DFT results

Within HSE06, with r2SCAN's spin-orbit correction, ordered Cd0.5Zn0.5Te (I-42d, tetragonal) is found to have a computed band-gap energy (E_g) in the PV cell of 1.55 eV.
LiNi3O4 (C2/m, monoclinic) was studied in spin-polarised G0W0@HSE06, where its separation between the conduction band edge and the lowest unoccupied d level in G₀W₀ starting from HSE06 equals 0.00 eV.
Within DFT (r2SCAN), the (510) face of Pd2Au3 (Cmcm, orthorhombic) is found to have a work function Φ of 5.2 eV.
NaAcS2 (R-3m, rhombohedral) was studied in hybrid DFT (HSE06), where its computed smallest valence-to-conduction band separation at the same k-point equals 3.96 eV.
Ti4O5 (I4/m, tetragonal) was studied in r2SCAN+U, where its largest atomic magnetic moment equals 0.88 μ_B, its saturation magnetization equals 0.00 T and its energy gain of the FM state over the most stable alternative spin configuration equals -221 meV per magnetic atom.
The (10-11) face of MoP (P-6m2, hexagonal) was studied in DFT (r2SCAN), where its γ_surf equals 2.1 J/m².
Ti4SiC2 (P63/mmc) was studied in DFT (r2SCAN), where its computed energy gap equals 0.0 eV.
Within DFT (r2SCAN), zinc-blende MgSe (F-43m) is found to have a formation energy from the elements of -1.5 eV atom⁻¹. In experiments on MgSe (rocksalt, Fm-3m), the formation enthalpy is -272.3 kJ/mol (298 K).
Within DFT (r2SCAN), FeSbS (P21/c) is found to have a formation energy from the elements of -0.3 eV atom⁻¹.
The (10-17) face of Hf4N3 (R3m, rhombohedral) was studied in DFT (r2SCAN), where its γ_surf equals 1.9 J/m².
Within hybrid DFT (HSE06), AgCuGa2Se4 (I-4, tetragonal) is found to have a volume of 24 Å³ per atom.
Within DFT (r2SCAN), pyrochlore Lu2Ti2O7 is found to have a shear modulus of 112 GPa and a modulus of elasticity of 284 GPa.
BaBe2(PO4)2 (P-3m1, trigonal) was studied in DFT (r2SCAN), where its bulk modulus B_0 equals 96 GPa.
Y5Ni2As (I4/mcm, tetragonal) was studied in DFT (r2SCAN), where its net magnetic moment μ equals 0.0 Bohr magnetons per atom.
CaMg3O4 (Cmmm, orthorhombic) was studied in DFT (r2SCAN), where its shear modulus equals 108 GPa and its modulus of elasticity equals 262 GPa.
Within DFT (r2SCAN), CuCrS2 (R3m) is found to have a net magnetic moment μ of 0.0 Bohr magnetons per atom.
Within rev-vdW-DF2, GeTe3 (P3m1, trigonal) is found to have a calculated density of 6.30 g cm⁻³, an energy relative to the most stable decomposition products of 37 meV/atom and a total density of states (TDOS) at E_F of 0.11 per eV per atom.
AlVO4 (P-1, triclinic) was studied in hybrid DFT (HSE06), where its computed smallest valence-to-conduction band separation at the same k-point equals 4.88 eV, its calculated density equals 3.34 g cm⁻³ and its energy relative to the most stable decomposition products equals -35 meV/atom.
Within DFT (r2SCAN), vacancy-ordered double perovskite Cs2WCl6 is found to have a shear modulus of 5 GPa and a modulus of elasticity of 13 GPa.
BiTe (P-3m1) was studied in r2SCAN+rVV10, where its shear modulus equals 19 GPa and its modulus of elasticity equals 48 GPa.
Within r2SCAN+U, Sr2CoRuO6 (C2/m, monoclinic) is found to have a bulk modulus B_0 of 164 GPa.
Within DFT (r2SCAN), the (110) face of Sm3Au3Bi4 (I-43d, cubic) (remark: may be polar) is found to have a γ_surf of 0.9 J/m².
In2V2O7 (Cm, monoclinic) (start: HSE06) was studied in G0W0@HSE06, where its HSE06+G0W0 band gap equals 2.52 eV, its smallest direct QP gap between same-spin bands from one-shot GW on HSE06 equals 2.71 eV, its exchange splitting of the conduction band minimum from G0W0 on top of HSE06 equals 0.34 eV and its valence band edge spin splitting (HSE06+G0W0) equals 2.69 eV.
MnCu5 (C2/m, monoclinic) was studied in DFT (r2SCAN), where its shear modulus equals 56 GPa and its modulus of elasticity equals 150 GPa.
Mg3Al (I4/mmm, tetragonal) (spin-unpolarized) was studied in DFT (r2SCAN), where its shear modulus equals 27.2 GPa and its modulus of elasticity equals 68.8 GPa.
TlTaS3 (Pnma) was studied in HSE06+D3, where its formation energy from the elements equals -0.9 eV atom⁻¹.
Within r2SCAN fit to orders, Monte Carlo, PaV3O6 (R3, rhombohedral) (transition: Curie) is found to have a Curie temperature from energy mapping of 339 K.
The (10-11) surface of KLiBeF4 (P63) was studied in DFT (r2SCAN), where its γ_surf equals 0.5 J/m².
Within HSE06 fit to orders, Monte Carlo, Ba5Cr5O14 (P-3m1, trigonal) (transition: Curie) is found to have a T_C (HSE06, energy mapping) of 139 K.
Within r2SCAN+rVV10, TeF4 (P2_12_12_1, orthorhombic) is found to have a shear modulus of 13 GPa and a modulus of elasticity of 32 GPa.
Within r2SCAN+rVV10, Li3Au2In3 (R3m, rhombohedral) is found to have a calculated density of 8.90 g cm⁻³, an energy relative to the most stable decomposition products of 7 meV/atom, a cohesive energy E_c of 2.99 eV atom⁻¹ and a total density of states (TDOS) at E_F of 0.22 per eV per atom.
Within r2SCAN+U, ZnCoFe4O8 (R3m, rhombohedral) is found to have a spin-spiral energy gain over the lowest collinear state of 0.0 meV per magnetic atom, a spin rotation per unit length along the spiral propagation direction of 0 ° per nm, a deviation from collinearity of the nearest mutually rotated spins in the spin spiral of 0.00 ° and a relative reduction in the energy cost of a spin twist due to competing magnetic couplings of 30 %.